Calculated properties

* AlZnON in #160: r2SCAN density 4.64 g/cm³, energy above competing phases 11 meV/atom, cohesive energy 4.86 eV/atom